First-principles data

SnF4(001) surface, ligand transfer F* + BCl3 → Cl* + BFCl2, which hands Cl to a top Sn atom (originally bonded to 6 F; already with 1 Cl in place of as many F), lateral cell area of 1.65 nm² / RPBE//r2SCAN+rVV10 (remark: r2SCAN+rVV10 missed its lab check on barriers) / activation energy from the adsorbed state: 0.98 eV / transition-state energy relative to the separated reactants: 1.22 eV / E_TS − E_products(ads): 0.40 eV
β-Si3N4(0001) with 6.0 OH and 6.0 NH per nm², etch step (*N)Si(OH)3 + H2O(g) + H2O(g) → *NH + H2O(g) + Si(OH)4(g) (H2O breaking the last Si-N back bond, with a second H2O as the proton's relay; once the site has reacted with 2 H2O), 1.50 nm² cell / rev-vdW-DF2//r2SCAN+rVV10 (remark: r2SCAN+rVV10 missed its lab check on barriers; a higher saddle may lie on the way; the reference surface relaxed to a lower form; the surface is metastable, as it has a lower form) / activation energy from the adsorbed state: 1.79 eV / transition-state energy relative to the separated reactants: 0.65 eV / transition-state energy relative to the adsorbed products: 2.10 eV
amorphous InGaZnO4, reaction Ga-O + CH3OH → Ga-OCH3 + H-O of one molecule with one Ga-O bond, at one 1.91 Å bond picked for a low transition state, with the attacked Ga bonded to 5 O, and the leaving O to 2 Ga and 1 In at angles of 104° and 105° to the bond / r2SCAN on r2SCAN+rVV10 geometries (remark: barely checked against measurements; a learned potential made the glass; other bonds change too; probably about 0.2 eV too low, to judge by coupled cluster on molecules; the search is unsure in glasses with a metal; includes the molecule's move from another atom, where it may react more easily) / E_a (from the molecule's lowest state next to the bond): 0.21 eV
amorphous Ta2O5 with 4.7×10¹⁴ OH/cm², reaction O-H* + O-Hf(NMe2)3* → (O)2Hf(NMe2)2* + HNMe2 (later ligand exchange; following O-H* + Hf(NMe2)4 → O-Hf(NMe2)3* + HNMe2; the grafted Hf is bonded to one O and one OH of the surface), 1.27 nm² slab cell / r2SCAN+rVV10 (remark: this method missed its lab check on barriers; one patch of a glass that a learned potential made; the starting surface has a lower form) / activation energy relative to the initial point of the path: 0.79 eV / barrier for the back reaction of the adsorbed products: 1.22 eV
pristine Ta(110) surface, reaction Me* + H* → CH4 (ligand's removal by adsorbed hydrogen; following CH4 → Me* + H*), 1.23 nm² slab cell / rev-vdW-DF2//r2SCAN+rVV10 (remark: not checked against measurements) / activation barrier: 1.90 eV / barrier for the back reaction of the adsorbed products: 0.67 eV
α-cristobalite SiO2(101) surface with a single-silanol density of 4.9 nm⁻², reaction O-H* + Ni(dmap)2 → O-Ni(dmap)* + Hdmap (first ligand exchange; dmap = 1-dimethylamino-2-propoxo), 1.63 nm² slab cell / HSE06-D3(BJ)//r2SCAN+rVV10 (remark: r2SCAN+rVV10 missed its lab check on barriers; a lower path may exist; a spin crossing wasn't calculated) / activation energy from the adsorbed state: 0.14 eV / transition-state energy relative to the separated reactants: -1.71 eV / barrier for the back reaction of the adsorbed products: 0.21 eV / overall reaction barrier, maximum energy rise from any state to a subsequent state, including product desorption: 1.42 eV
Si(100)-(2×1), with one Br on each dimer atom, etch step (*Si)2(*SiBr)SiBr + Cl2(g) → (*Si)2SiBrCl + *SiBrCl (Cl2 breaking the Si-Si dimer bond), 1.18 nm² cell / rev-vdW-DF2//r2SCAN+rVV10 (remark: r2SCAN+rVV10 missed its lab check on barriers; a lower path may exist) / activation energy from the adsorbed state: 0.78 eV / transition-state energy relative to the separated reactants: 0.57 eV / E_a (reverse): 1.53 eV / overall E_a (max. rise from any state to a later state): 0.78 eV
AlN(10-10) clean surface, reaction GaCl3(g) → GaCl2* + Cl* (dissociative adsorption; GaCl2 goes to the N atom and Cl to the Al atom) at two top atoms that face each other across a trough (bare Al and bare N), 1.23 nm² slab cell / RPBE//r2SCAN+rVV10 (remark: r2SCAN+rVV10 missed its lab check on barriers; other bonds change too) / activation energy from the adsorbed state: 0.11 eV / transition-state energy relative to the separated reactants: -2.33 eV / energy barrier of the reverse step: 0.03 eV